Simulation summary

With HSE06, we obtain for BaSrTi2O6 (barium strontium titanium oxide) (Imm2) a calculated band gap of 3.44 eV. As measured, Ba0.5Sr0.5TiO3 (alloy, Pm-3m) has an optical gap of 3.2 eV (film, spin-coated at 8000 rpm on Si, annealed at 850 C, Tauc plot from reflectance).
With r2SCAN+D3(BJ), we obtain for Hf2Sn3S2Se8 (P3m1) a calculated band gap of 0.85 eV.
With r2SCANh, we obtain for PbS3 (lead sulfide) (P21/m) a calculated band gap of 0.70 eV.
With HSE06, we obtain for BaSrCuAsO (Pm) (Pm ordered phase, 64% dissimilar pairs) (remark: doubtful: a label or description may not fit the structure that was computed) a calculated band gap of 1.31 eV.
Calculations on mixed-valence perovskite CsAuBr3 with LDA yield a calculated band gap of 0.60 eV. In the lab, CsAuBr3 (I4/mmm) shows a band gap of 1.6 eV.
With r2SCAN0, we obtain for AsS (C2/c) a calculated band gap of 2.95 eV. Experimentally, AsS (realgar, P21/c) has a band gap of 2.5 eV.
With r2SCAN0, we obtain for HTT La2NiO4 a calculated band gap of 3.80 eV. As measured, La2NiO4 (I4/mmm) has a band gap of 4.0 eV (K2NiF4 type).
With PBEsol, we obtain for KNiO6I (P312) (+2.4% strain along [0001], no Poisson relaxation) a calculated band gap of 1.25 eV.
Calculations on KMnBr6 (potassium manganese bromide) (R-3) with r2SCAN yield a calculated band gap of 0.00 eV.
Calculations on Si3C2Sn (P3m1) (+1.5% isotropic strain within the (0001) plane) with LDA yield a calculated band gap of 0.00 eV.
With HSEsol, we obtain for La4NiO8 (lanthanum nickel oxide) (Cmmm) (+1% strain along [001], no Poisson relaxation) a calculated band gap of 2.02 eV.
Calculations on Cu3Ag intermetallic (I4/mmm) (cell parameters taken from Cu3In) with mBEEF yield a calculated band gap of 0.00 eV.
Calculations on C16H11ClO (P1) with HISS yield a calculated band gap of 3.36 eV.
With r2SCAN0, we obtain for MnBeSe2 (P-4m2) (spins parallel) a calculated band gap of 2.83 eV.
Calculations on Fe2Pd3Ni intermetallic (C2/m) with PBEsol yield a calculated band gap of 0.00 eV.
Calculations on VSn2PtS8 (P2/m) (-1.2% uniaxial strain along [100]) with vdW-DF-cx yield a calculated band gap of 0.00 eV.